Calculated properties

Formula & Symmetry & Method & Electronic density of states near the Fermi level (within about 0.2 eV) [states/eV per atom] \\
\hline
ZrCu5 & F-43m & GGA-PBEsol & 0.565 \\